Relaxed structures from a DFT study of interstitial N at the coincidence interface of tetragonal MoSi2(110) with O-terminated α-quartz SiO2(0001)

They can include metastable forms and reference structures, such as a clean host or a free molecule. Learned potentials proposed many of the starting structures, and made any amorphous part.

A slab (Mo47NO84Si129, net moment 1.7 μB), relaxed in r2SCAN with the first 48 atoms held:
261
Lattice="13.5521 0 0 6.7438 11.755 0 0 0 35.76" pbc="T T F"
Si 11.735 5.017 15.068
Si 16.52 6.663 15.313
Si 7.005 3.799 15.428
Si 12.997 10.16 15.391
Si 10.858 0.272 15.528
Si 2.146 1.629 15.549
O 11.549 3.495 15.582
Si 7.978 8.313 15.636
O 16.354 5.294 16.173
O 13.618 8.91 16.209
O 2.365 0.235 16.319
O 11.591 6.006 16.345
O 16.378 7.924 16.29
O 7.434 2.557 16.372
O 6.739 5.064 16.422
O 17.234 10.795 16.534
O 12.468 11.173 16.567
O 11.331 1.356 16.683
O 1.94 2.75 16.739
O 8.478 7.139 16.692
O 7.2 9.367 16.652
Si 11.523 3.014 17.177
Si 16.282 5.297 17.862
Si 13.972 9.064 17.891
Si 16.12 10.508 17.946
Si 11.7 5.409 17.984
Si 7.162 2.565 18.054
Si 7.144 5.148 18.103
Si 9.457 6.569 18.131
Si 7.121 10.484 18.069
Si 11.685 10.558 18.084
Mo 9.457 11.721 18.245
Si 2.705 2.8 18.276
Mo 13.926 4.008 18.313
Mo 7.139 7.89 18.349
Mo 16.287 7.909 18.286
Mo 18.447 11.67 18.331
Mo 7.171 0.005 18.384
Mo 4.936 3.928 18.43
Mo 9.439 3.941 18.351
Si 13.987 6.564 18.393
Mo 11.673 7.933 18.424
Si 9.317 1.348 18.528
Si 4.974 1.372 18.454
Si 4.962 6.47 18.463
Si 9.544 9.224 18.472
Si 18.451 9.164 18.571
Si 13.327 1.708 18.715
O 4.015 2.939 6.502
O 4.983 1.684 6.689
O 5.431 7.739 6.85
O 13.776 0.625 6.861
O 8.919 5.313 6.884
O 11.011 8.503 6.966
O 15.112 11.374 7.11
O 15.075 5.348 7.189
O 7.626 11.17 7.708
Si 4.434 2.48 7.995
O 8.366 6.207 8.11
O 17.596 9.545 8.065
O 11.451 7.615 8.238
O 15.634 4.366 8.336
Si 5.095 8.266 8.332
Si 9.087 4.78 8.402
O 16.238 9.177 8.431
Si 13.546 0.548 8.459
Si 10.58 8.977 8.452
Si 15.377 10.637 8.485
Si 14.603 5.572 8.723
O 5.469 3.346 8.865
O 3.42 1.704 8.968
O 8.163 3.589 8.966
O 9.078 8.895 8.962
O 12.122 0.214 9.081
O 10.517 4.708 9.108
O 6.398 8.839 9.106
O 13.123 5.211 9.181
O 11.348 10.199 9.179
O 4.349 7.211 9.313
O 14.045 10.126 9.27
O 14.31 1.58 9.432
O 16.228 11.613 9.48
O 15.199 6.77 9.615
Si 6.768 3.547 9.795
Si 7.784 8.753 9.907
Si 11.77 5.091 10.046
Si 2.241 1.772 10.059
Si 12.688 10.221 10.106
Si 10.925 0.047 10.151
Si 16.659 7.014 10.31
O 6.629 4.957 10.573
O 7.831 7.359 10.727
O 6.849 2.323 10.84
O 2.298 3.207 10.781
O 11.477 6.48 10.83
O 10.853 1.415 11.003
O 7.869 9.995 10.952
O 12.664 11.58 10.991
O 2.45 0.575 11.136
O 11.97 3.875 11.101
O 3.41 5.645 11.133
O 12.576 8.936 11.084
O 17.998 10.536 11.125
O 16.55 8.271 11.335
Si 7.286 6.073 11.528
Si 6.496 1.09 11.807
Si 2.717 4.365 11.816
Si 12.037 7.621 11.832
Si 11.323 2.638 11.919
Si 8.499 11.105 11.93
Si 17.296 9.471 12.122
O 8.593 5.431 12.247
O 14.875 4.83 12.493
O 7.878 0.685 12.565
O 6.132 6.503 12.574
O 13.289 7.018 12.649
O 10.001 3.187 12.687
O 10.8 8.072 12.795
O 7.249 11.662 12.802
O 5.358 1.566 12.869
O 12.452 2.076 12.943
O 3.791 3.76 12.852
O 9.649 10.473 12.886
O 16.195 10.282 13.001
O 18.442 8.821 13.082
Si 9.336 4.508 13.334
Si 14.184 5.94 13.437
Si 15.328 11.481 13.645
Si 13.248 0.926 13.744
Si 4.566 2.672 13.743
Si 5.538 7.473 13.714
Si 10.364 9.307 13.743
O 10.549 5.352 14.017
O 15.357 6.734 14.197
O 8.231 4.088 14.432
O 13.206 5.149 14.446
O 11.714 9.811 14.477
O 14.146 10.862 14.54
O 12.171 0.049 14.614
O 9.581 0.608 14.608
O 4.424 6.691 14.581
O 6.829 7.838 14.638
O 14.325 1.654 14.709
O 3.459 1.942 14.672
O 5.637 3.47 14.652
O 9.279 8.841 14.87
Mo 1.567 1.972 20.5
Si 8.337 3.291 20.516
Si 12.81 3.397 20.523
Si 6.068 4.568 20.542
Si 10.569 4.593 20.462
Si 15.078 4.619 20.495
Si 10.584 7.221 20.546
Si 15.121 7.238 20.524
Si 8.28 8.502 20.549
Si 12.827 8.549 20.521
Si 8.317 11.125 20.503
Si 12.835 11.111 20.516
Si 17.312 11.124 20.495
Si 8.297 0.642 20.62
Si 3.798 0.653 20.56
Mo 6.055 1.976 20.631
Mo 10.595 1.961 20.601
Si 3.817 3.317 20.572
Mo 3.805 5.923 20.62
Mo 8.318 5.918 20.557
Mo 12.835 5.934 20.568
Si 6.078 7.206 20.589
Si 17.304 8.514 20.626
Mo 6.065 9.817 20.63
Mo 10.552 9.835 20.641
Mo 15.091 9.82 20.623
Si 12.837 0.562 20.673
Mo 2.67 0.042 22.835
Mo 11.722 0.023 22.842
Si 4.952 1.335 22.821
Si 9.473 1.343 22.82
Si 13.993 1.35 22.81
Si 2.67 2.639 22.791
Si 7.192 2.632 22.849
Si 11.703 2.643 22.817
Mo 4.933 3.943 22.843
Mo 9.454 3.947 22.819
Mo 13.969 3.94 22.783
Si 7.205 5.253 22.801
Si 11.711 5.263 22.807
Si 16.23 5.257 22.817
Si 9.428 6.549 22.783
Si 4.92 6.551 22.825
Si 13.946 6.563 22.776
Mo 11.7 7.868 22.828
Si 9.438 9.176 22.824
Si 13.961 9.185 22.805
Si 18.487 9.172 22.844
Si 16.196 10.466 22.817
Mo 7.204 0.029 22.87
Mo 7.18 7.86 22.863
Mo 16.219 7.864 22.851
Si 7.177 10.456 22.869
Si 11.697 10.481 22.852
Si 12.828 0.674 25.048
Mo 1.563 1.988 25.045
Si 15.113 4.605 25.026
Si 15.096 7.232 25.017
Si 3.782 0.655 25.081
Si 8.325 0.693 25.14
Mo 6.053 1.983 25.122
Mo 10.587 2.002 25.069
Si 3.814 3.285 25.143
Si 8.354 3.305 25.096
Si 12.807 3.285 25.089
Si 6.032 4.569 25.079
Si 10.572 4.588 25.086
Mo 3.794 5.886 25.079
Mo 8.323 5.89 25.085
Mo 12.858 5.899 25.071
Si 6.06 7.201 25.149
Si 10.607 7.231 25.057
Si 8.3 8.48 25.132
Si 12.819 8.527 25.094
Si 17.378 8.531 25.11
Mo 6.038 9.804 25.122
Mo 10.547 9.83 25.078
Mo 15.077 9.828 25.108
Si 8.283 11.108 25.123
Si 17.35 11.136 25.082
Si 12.835 11.143 25.159
Si 13.893 1.493 27.143
Mo 11.741 0.095 27.238
Mo 13.967 3.984 27.18
Si 7.128 5.156 27.235
Si 9.55 6.605 27.247
Mo 11.708 7.917 27.223
Mo 16.268 7.943 27.208
Si 4.86 1.191 27.338
Si 7.256 2.653 27.305
Mo 9.494 4.018 27.342
Si 11.758 5.218 27.343
Si 16.232 5.41 27.346
Si 9.472 9.15 27.347
Si 16.256 10.668 27.277
Mo 9.309 11.726 27.293
Mo 7.216 0.089 27.353
Si 9.575 1.445 27.418
Si 2.657 2.466 27.364
Mo 4.911 3.869 27.386
Si 4.917 6.556 27.384
Si 14.002 6.677 27.352
Mo 7.203 7.698 27.368
Si 7.108 10.199 27.437
Si 11.616 10.441 27.369
Si 14.005 9.253 27.465
Mo 18.272 9.182 28.006
Mo 11.839 2.65 28.102
N 13.153 5.639 28.566
Si 0.312 0.161 29.047
Si 2.357 3.947 29.12
Si 8.32 5.887 29.1
Si 5.998 2.068 29.183
Si 15.82 9.42 29.28
Si 13.425 4.195 29.628

A slab (Mo47O84Si129, net moment 1.5 μB), relaxed in r2SCAN with the first 48 atoms held:
260
Lattice="13.5521 0 0 6.7438 11.755 0 0 0 35.76" pbc="T T F"
Si 11.735 5.017 15.068
Si 16.52 6.663 15.313
Si 7.005 3.799 15.428
Si 12.997 10.16 15.391
Si 10.858 0.272 15.528
Si 2.146 1.629 15.549
O 11.549 3.495 15.582
Si 7.978 8.313 15.636
O 16.354 5.294 16.173
O 13.618 8.91 16.209
O 2.365 0.235 16.319
O 11.591 6.006 16.345
O 16.378 7.924 16.29
O 7.434 2.557 16.372
O 6.739 5.064 16.422
O 17.234 10.795 16.534
O 12.468 11.173 16.567
O 11.331 1.356 16.683
O 1.94 2.75 16.739
O 8.478 7.139 16.692
O 7.2 9.367 16.652
Si 11.523 3.014 17.177
Si 16.282 5.297 17.862
Si 13.972 9.064 17.891
Si 16.12 10.508 17.946
Si 11.7 5.409 17.984
Si 7.162 2.565 18.054
Si 7.144 5.148 18.103
Si 9.457 6.569 18.131
Si 7.121 10.484 18.069
Si 11.685 10.558 18.084
Mo 9.457 11.721 18.245
Si 2.705 2.8 18.276
Mo 13.926 4.008 18.313
Mo 7.139 7.89 18.349
Mo 16.287 7.909 18.286
Mo 18.447 11.67 18.331
Mo 7.171 0.005 18.384
Mo 4.936 3.928 18.43
Mo 9.439 3.941 18.351
Si 13.987 6.564 18.393
Mo 11.673 7.933 18.424
Si 9.317 1.348 18.528
Si 4.974 1.372 18.454
Si 4.962 6.47 18.463
Si 9.544 9.224 18.472
Si 18.451 9.164 18.571
Si 13.327 1.708 18.715
O 4.019 2.941 6.503
O 4.984 1.684 6.689
O 5.433 7.736 6.849
O 13.778 0.62 6.862
O 8.915 5.306 6.887
O 11.009 8.505 6.965
O 15.114 11.373 7.11
O 15.072 5.351 7.188
O 7.627 11.166 7.711
Si 4.432 2.478 7.996
O 8.364 6.201 8.113
O 17.594 9.541 8.063
O 11.449 7.614 8.235
O 15.631 4.367 8.334
Si 5.093 8.262 8.331
Si 9.084 4.774 8.404
O 16.235 9.174 8.43
Si 13.544 0.543 8.46
Si 10.578 8.975 8.452
Si 15.376 10.634 8.485
Si 14.6 5.572 8.723
O 5.466 3.34 8.871
O 3.414 1.701 8.964
O 8.16 3.583 8.969
O 9.075 8.891 8.962
O 12.118 0.209 9.077
O 10.515 4.701 9.11
O 6.395 8.835 9.107
O 13.12 5.209 9.18
O 11.345 10.195 9.182
O 4.345 7.207 9.311
O 14.043 10.124 9.267
O 14.305 1.575 9.435
O 16.226 11.61 9.482
O 15.196 6.769 9.617
Si 6.765 3.544 9.799
Si 7.781 8.752 9.907
Si 11.768 5.089 10.046
Si 2.237 1.769 10.058
Si 12.687 10.218 10.107
Si 10.923 0.045 10.151
Si 16.657 7.012 10.31
O 6.628 4.956 10.572
O 7.83 7.359 10.729
O 6.845 2.324 10.848
O 2.293 3.207 10.777
O 11.473 6.48 10.826
O 7.865 9.996 10.949
O 10.855 1.416 10.999
O 12.665 11.578 10.99
O 2.451 0.574 11.137
O 11.971 3.876 11.104
O 3.407 5.644 11.134
O 12.578 8.933 11.085
O 17.997 10.536 11.127
O 16.551 8.269 11.334
Si 7.287 6.072 11.529
Si 6.499 1.084 11.81
Si 2.722 4.358 11.815
Si 12.041 7.616 11.83
Si 11.323 2.637 11.918
Si 8.499 11.103 11.929
Si 17.297 9.468 12.123
O 8.594 5.43 12.246
O 14.886 4.817 12.509
O 7.885 0.678 12.559
O 6.133 6.5 12.575
O 13.296 7.005 12.635
O 10.001 3.185 12.686
O 3.809 3.748 12.834
O 10.808 8.066 12.799
O 7.252 11.661 12.803
O 5.367 1.552 12.882
O 12.451 2.074 12.943
O 9.65 10.466 12.88
O 16.197 10.276 13.006
O 18.444 8.818 13.08
Si 9.337 4.506 13.334
Si 14.189 5.935 13.437
Si 15.33 11.477 13.645
Si 13.248 0.925 13.745
Si 4.571 2.666 13.742
Si 5.539 7.471 13.715
Si 10.366 9.303 13.742
O 10.548 5.35 14.017
O 15.356 6.736 14.198
O 8.23 4.087 14.43
O 13.205 5.151 14.447
O 11.713 9.812 14.478
O 14.146 10.862 14.539
O 12.171 0.048 14.615
O 9.581 0.607 14.607
O 4.424 6.69 14.581
O 6.829 7.837 14.639
O 14.324 1.653 14.71
O 3.456 1.944 14.669
O 5.635 3.469 14.655
O 9.279 8.839 14.869
Mo 1.567 1.973 20.507
Si 8.34 3.294 20.516
Si 12.815 3.396 20.532
Si 6.067 4.569 20.543
Si 10.572 4.592 20.46
Si 15.079 4.62 20.502
Si 10.584 7.221 20.544
Si 15.122 7.237 20.529
Si 8.279 8.5 20.544
Si 12.83 8.548 20.52
Si 8.316 11.127 20.5
Si 12.837 11.111 20.512
Si 17.316 11.125 20.497
Si 8.298 0.642 20.615
Si 3.797 0.655 20.553
Mo 6.055 1.978 20.627
Mo 10.6 1.962 20.598
Si 3.816 3.319 20.576
Mo 3.802 5.922 20.625
Mo 8.318 5.918 20.555
Mo 12.841 5.934 20.574
Si 6.075 7.205 20.588
Si 17.303 8.511 20.632
Mo 6.063 9.817 20.628
Mo 10.553 9.838 20.635
Mo 15.094 9.82 20.623
Si 12.836 0.566 20.678
Mo 2.672 0.046 22.83
Si 4.953 1.339 22.805
Si 9.477 1.345 22.795
Si 13.994 1.349 22.818
Si 2.668 2.643 22.803
Si 7.193 2.636 22.837
Si 11.707 2.648 22.833
Mo 4.93 3.944 22.848
Mo 9.457 3.943 22.817
Mo 13.969 3.937 22.808
Si 7.202 5.256 22.805
Si 11.705 5.263 22.805
Si 16.223 5.258 22.844
Si 4.913 6.546 22.826
Si 9.428 6.544 22.783
Si 13.951 6.564 22.792
Mo 11.698 7.87 22.822
Si 9.439 9.172 22.808
Si 13.97 9.183 22.8
Si 7.175 10.46 22.847
Si 11.703 10.482 22.835
Si 16.202 10.469 22.815
Mo 7.208 0.031 22.862
Mo 11.725 0.026 22.853
Mo 7.177 7.864 22.853
Mo 16.22 7.864 22.867
Si 18.486 9.173 22.852
Si 3.802 0.662 25.05
Si 8.328 0.695 25.12
Si 12.831 0.68 25.082
Mo 1.562 1.995 25.074
Mo 6.059 1.986 25.103
Mo 10.594 1.996 25.087
Si 3.818 3.297 25.141
Si 8.333 3.323 25.062
Si 12.837 3.313 25.128
Si 6.04 4.577 25.101
Si 10.588 4.606 25.11
Si 15.082 4.606 25.108
Mo 3.787 5.886 25.099
Mo 8.316 5.9 25.068
Mo 12.846 5.917 25.052
Si 6.047 7.198 25.129
Si 10.584 7.218 25.053
Si 15.09 7.239 25.078
Si 8.305 8.485 25.098
Si 12.822 8.524 25.064
Si 17.366 8.522 25.124
Mo 6.029 9.819 25.124
Mo 10.564 9.824 25.056
Mo 15.087 9.842 25.106
Si 8.298 11.107 25.092
Si 12.838 11.147 25.14
Si 17.358 11.132 25.107
Si 13.946 1.406 27.196
Mo 11.714 7.879 27.198
Mo 9.383 11.705 27.247
Mo 7.228 0.083 27.342
Mo 11.783 0.08 27.34
Si 4.908 1.178 27.32
Si 2.722 2.433 27.331
Si 7.245 2.676 27.274
Mo 9.434 4.019 27.279
Mo 14.003 3.977 27.325
Si 7.118 5.213 27.309
Si 9.507 6.625 27.321
Si 13.914 6.601 27.326
Mo 7.152 7.787 27.283
Mo 16.236 7.981 27.274
Si 9.479 9.13 27.316
Si 13.914 9.251 27.347
Si 16.236 10.652 27.312
Si 9.51 1.415 27.411
Mo 4.922 3.865 27.398
Si 11.773 5.353 27.435
Si 16.183 5.469 27.372
Si 4.895 6.535 27.433
Si 7.178 10.277 27.442
Si 11.621 10.418 27.359
Mo 11.654 2.783 27.559
Mo 18.425 9.178 27.639
Si 2.607 3.918 29.057
Si 0.97 0.127 29.159
Si 6.008 2.087 29.17
Si 8.338 5.862 29.182
Si 15.45 9.472 29.237
Si 12.971 1.872 29.382

A slab (Mo47NO84Si129, net moment 1.7 μB), relaxed in r2SCAN with the first 48 atoms held:
261
Lattice="13.5521 0 0 6.7438 11.755 0 0 0 35.76" pbc="T T F"
Si 11.735 5.017 15.068
Si 16.52 6.663 15.313
Si 7.005 3.799 15.428
Si 12.997 10.16 15.391
Si 10.858 0.272 15.528
Si 2.146 1.629 15.549
O 11.549 3.495 15.582
Si 7.978 8.313 15.636
O 16.354 5.294 16.173
O 13.618 8.91 16.209
O 2.365 0.235 16.319
O 11.591 6.006 16.345
O 16.378 7.924 16.29
O 7.434 2.557 16.372
O 6.739 5.064 16.422
O 17.234 10.795 16.534
O 12.468 11.173 16.567
O 11.331 1.356 16.683
O 1.94 2.75 16.739
O 8.478 7.139 16.692
O 7.2 9.367 16.652
Si 11.523 3.014 17.177
Si 16.282 5.297 17.862
Si 13.972 9.064 17.891
Si 16.12 10.508 17.946
Si 11.7 5.409 17.984
Si 7.162 2.565 18.054
Si 7.144 5.148 18.103
Si 9.457 6.569 18.131
Si 7.121 10.484 18.069
Si 11.685 10.558 18.084
Mo 9.457 11.721 18.245
Si 2.705 2.8 18.276
Mo 13.926 4.008 18.313
Mo 7.139 7.89 18.349
Mo 16.287 7.909 18.286
Mo 18.447 11.67 18.331
Mo 7.171 0.005 18.384
Mo 4.936 3.928 18.43
Mo 9.439 3.941 18.351
Si 13.987 6.564 18.393
Mo 11.673 7.933 18.424
Si 9.317 1.348 18.528
Si 4.974 1.372 18.454
Si 4.962 6.47 18.463
Si 9.544 9.224 18.472
Si 18.451 9.164 18.571
Si 13.327 1.708 18.715
O 4.015 2.941 6.504
O 4.982 1.686 6.689
O 13.774 0.625 6.862
O 8.921 5.308 6.884
O 5.432 7.739 6.85
O 11.011 8.502 6.967
O 15.114 11.375 7.11
O 15.072 5.35 7.188
O 7.623 11.169 7.709
Si 4.431 2.478 7.996
O 8.366 6.203 8.108
O 17.593 9.544 8.066
O 11.45 7.613 8.239
O 15.631 4.366 8.334
Si 5.093 8.264 8.332
Si 9.085 4.776 8.402
O 16.234 9.175 8.43
Si 13.543 0.547 8.46
Si 10.577 8.974 8.453
Si 15.374 10.635 8.485
Si 14.6 5.571 8.723
O 5.464 3.342 8.871
O 3.415 1.7 8.966
O 8.159 3.586 8.964
O 9.074 8.89 8.96
O 12.117 0.212 9.079
O 10.514 4.703 9.112
O 6.394 8.836 9.11
O 13.119 5.207 9.18
O 11.343 10.195 9.183
O 4.345 7.208 9.311
O 14.04 10.126 9.265
O 14.305 1.578 9.435
O 16.224 11.61 9.482
O 15.195 6.768 9.617
Si 6.766 3.545 9.796
Si 7.781 8.751 9.908
Si 11.767 5.089 10.046
Si 2.237 1.771 10.059
Si 12.685 10.219 10.106
Si 10.922 0.046 10.151
Si 16.656 7.013 10.31
O 6.628 4.955 10.573
O 7.829 7.358 10.73
O 6.849 2.321 10.841
O 2.296 3.209 10.777
O 11.475 6.479 10.828
O 7.869 9.995 10.95
O 10.85 1.417 10.999
O 12.664 11.578 10.992
O 2.448 0.577 11.139
O 11.97 3.875 11.104
O 3.409 5.646 11.136
O 12.578 8.933 11.085
O 17.997 10.538 11.127
O 16.548 8.272 11.332
Si 7.287 6.07 11.529
Si 6.498 1.086 11.807
Si 2.719 4.362 11.815
Si 12.039 7.618 11.831
Si 11.323 2.636 11.919
Si 8.5 11.103 11.93
Si 17.296 9.469 12.122
O 8.596 5.427 12.243
O 14.879 4.824 12.5
O 7.882 0.68 12.562
O 6.135 6.497 12.578
O 13.291 7.011 12.644
O 10.003 3.183 12.691
O 3.797 3.753 12.844
O 10.803 8.068 12.797
O 7.253 11.656 12.808
O 5.363 1.56 12.874
O 12.454 2.071 12.939
O 9.653 10.469 12.88
O 16.197 10.278 13.006
O 18.444 8.816 13.077
Si 9.337 4.506 13.334
Si 14.186 5.937 13.438
Si 15.329 11.478 13.645
Si 13.249 0.923 13.744
Si 4.568 2.669 13.742
Si 5.539 7.471 13.714
Si 10.365 9.304 13.742
O 10.549 5.351 14.017
O 15.357 6.734 14.197
O 8.23 4.089 14.431
O 13.206 5.149 14.447
O 11.714 9.811 14.478
O 14.146 10.863 14.54
O 12.171 0.048 14.615
O 9.581 0.607 14.607
O 4.424 6.691 14.581
O 6.829 7.838 14.638
O 14.325 1.654 14.709
O 3.459 1.943 14.672
O 5.637 3.47 14.653
O 9.278 8.841 14.869
Mo 1.569 1.972 20.506
Si 8.336 3.29 20.507
Si 12.818 3.396 20.532
Si 6.065 4.568 20.541
Si 10.575 4.593 20.454
Si 15.078 4.617 20.508
Si 10.588 7.223 20.547
Si 15.121 7.235 20.525
Si 8.281 8.503 20.544
Si 12.825 8.546 20.526
Si 8.32 11.127 20.504
Si 12.834 11.109 20.515
Si 17.315 11.126 20.495
Si 8.296 0.64 20.616
Si 3.797 0.652 20.559
Mo 6.051 1.976 20.628
Mo 10.6 1.965 20.599
Si 3.814 3.317 20.576
Mo 3.802 5.921 20.625
Mo 8.32 5.916 20.554
Mo 12.839 5.934 20.572
Si 6.077 7.205 20.585
Si 17.301 8.512 20.626
Mo 6.067 9.819 20.628
Mo 10.553 9.835 20.641
Mo 15.09 9.818 20.626
Si 12.842 0.566 20.675
Mo 2.673 0.043 22.843
Mo 11.724 0.032 22.838
Si 4.949 1.328 22.816
Si 9.478 1.339 22.796
Si 13.998 1.358 22.822
Si 2.669 2.64 22.811
Si 7.185 2.629 22.827
Si 11.716 2.646 22.835
Mo 4.928 3.942 22.846
Mo 9.452 3.943 22.805
Mo 13.976 3.944 22.808
Si 7.199 5.251 22.8
Si 11.718 5.263 22.795
Si 16.227 5.255 22.843
Si 4.913 6.547 22.821
Si 9.433 6.551 22.777
Si 13.947 6.562 22.78
Mo 7.183 7.859 22.846
Mo 11.7 7.862 22.844
Si 9.445 9.174 22.82
Si 13.958 9.18 22.806
Si 18.489 9.179 22.83
Si 16.195 10.467 22.817
Mo 7.201 0.026 22.861
Mo 16.22 7.861 22.859
Si 7.183 10.465 22.864
Si 11.698 10.473 22.856
Si 8.338 3.273 25.032
Si 10.565 4.592 25.019
Si 15.098 7.241 25.032
Si 3.784 0.641 25.088
Si 8.324 0.682 25.115
Si 12.855 0.695 25.061
Mo 1.562 2.005 25.079
Mo 6.061 1.96 25.103
Mo 10.608 2.009 25.086
Si 6.027 4.569 25.092
Si 15.086 4.599 25.108
Mo 3.809 5.9 25.123
Mo 8.311 5.894 25.067
Mo 12.852 5.911 25.076
Si 6.054 7.221 25.087
Si 10.579 7.215 25.109
Si 8.314 8.501 25.098
Si 12.813 8.517 25.132
Si 17.375 8.548 25.092
Mo 6.042 9.837 25.087
Mo 10.558 9.807 25.089
Mo 15.076 9.84 25.099
Si 8.294 11.121 25.123
Si 17.359 11.14 25.062
Si 3.818 3.283 25.151
Si 12.818 3.302 25.198
Si 12.828 11.127 25.158
Mo 11.749 0.099 27.227
Si 13.93 1.538 27.233
Mo 9.496 3.928 27.188
Si 7.288 4.981 27.167
Si 11.611 5.231 27.204
Mo 7.16 7.802 27.245
Mo 16.273 7.977 27.205
Si 4.861 1.22 27.326
Si 7.263 2.588 27.299
Mo 4.953 3.795 27.346
Si 14.026 6.699 27.273
Si 4.899 6.813 27.335
Mo 11.72 7.803 27.326
Si 16.254 10.661 27.252
Mo 9.329 11.711 27.305
Mo 7.207 0.056 27.352
Si 9.544 1.403 27.384
Si 2.719 2.463 27.384
Mo 13.931 4.076 27.369
Si 16.285 5.459 27.401
Si 9.387 6.518 27.377
Si 9.458 9.114 27.368
Si 7.142 10.227 27.366
Si 11.607 10.398 27.389
Si 14.022 9.229 27.493
Mo 11.743 2.677 27.851
Mo 18.281 9.325 28.138
N 6.252 5.92 28.248
Si 0.293 0.078 29.055
Si 2.618 3.958 29.123
Si 12.788 5.872 29.123
Si 6.113 1.847 29.198
Si 15.849 9.481 29.286
Si 7.565 6.497 29.401
